First-principles data

With DFT (r2SCAN), we obtain for PdCu3Au (Cm) a theoretical density of 12.14 g/cm3, an avg. NN distance rNN of 2.598 Å, a unit-cell edge length a of 8.293 Å, a cell length b of 3.813 Å, a lattice parameter c of 5.863 Å and an interaxial angle β in the conventional cell of 133.2 degrees. With DFT (r2SCAN), we obtain for Zr3ScIr6In4 (Pm) a theoretical density of 12.19 g/cm3, an avg. NN distance rNN of 2.736 Å, a unit-cell edge length a of 7.771 Å, a cell length b of 4.560 Å, a lattice parameter c of 7.888 Å and an interaxial angle β in the conventional cell of 109.7 degrees. Calculations on Zr6In4AlGa (I4/mmm) with DFT (r2SCAN) yield a theoretical density of 7.292 g/cm3, an avg. NN distance rNN of 3.030 Å, a unit-cell edge length a of 4.398 Å, a lattice parameter c of 25.98 Å, an average distance from Al to its 12 nearest neighbors of 3.004 Å and an average distance from Ga to its 12 nearest neighbors of 3.004 Å. With DFT (r2SCAN), we obtain for Li2Hf3ZrN6 (Cm) a theoretical density of 8.684 g/cm3, an avg. NN distance rNN of 2.174 Å, a unit-cell edge length a of 16.42 Å, a cell length b of 3.218 Å, a lattice parameter c of 5.575 Å and an interaxial angle β in the conventional cell of 109.8 degrees. With hybrid DFT (HSE06), we obtain for CaTiS3 (I4/mcm) a theoretical density of 3.057 g/cm3, an avg. NN distance rNN of 2.491 Å, a unit-cell edge length a of 6.406 Å, a lattice parameter c of 9.748 Å and an average distance from S to its 2 nearest neighbors of 2.397 Å. Calculations on AgSn4 (Ccce) with DFT (r2SCAN) yield a theoretical density of 7.530 g/cm3, an avg. NN distance rNN of 2.902 Å, a unit-cell edge length a of 6.481 Å, a cell length b of 12.22 Å, a lattice parameter c of 6.491 Å and an average distance from Ag to its 8 nearest neighbors of 2.912 Å. Calculations on TaMoRuCo4Rh (Amm2) with DFT (r2SCAN) yield a theoretical density of 12.00 g/cm3, an avg. NN distance rNN of 2.523 Å, a unit-cell edge length a of 4.178 Å, a cell length b of 5.253 Å, a lattice parameter c of 9.037 Å and an average distance from Co to its 12 nearest neighbors of 2.590 Å. With rev-vdW-DF2, we obtain for SbAsP6 (Pm) a theoretical density of 3.787 g/cm3, an avg. NN distance rNN of 2.380 Å, an average distance from As to its 3 nearest neighbors of 2.389 Å and an average distance from Sb to its 3 nearest neighbors of 2.551 Å.